The reaction O-H* + BCl3 → O-BCl2* + HCl on methylated amorphous SiO2 with 2.8 Si-CH3/nm² and 1.4 OH/nm² (model of SiOCH) (10 Pa gas pressure, 1.45 nm² cell) was studied in transition-state theory on r2SCAN+rVV10 (remark: this method missed its lab check on sticking probabilities; one patch of a glass that a learned potential made; the slab may have a lower form), where its Arrhenius activation energy of the reaction from the adsorbed state (250 °C) equals 0.47 eV, its log10 of the prefactor of the reaction from the adsorbed state in s⁻¹ (250 °C) equals 13.0, its log10 of the rate constant of the reaction from the adsorbed state in s⁻¹ (250 °C) equals 8.5, its log10 of the reverse rate constant in s⁻¹ (250 °C) equals 2.8 and its log10 of the reaction probability per collision (250 °C) equals -5.1.